{"compound": "Sm16AsS15", "space_group": "Pmmm", "method": "the free ion's multiplets", "free-ion μ_eff of the f ion at 300 K [Bohr magnetons]": 1.6}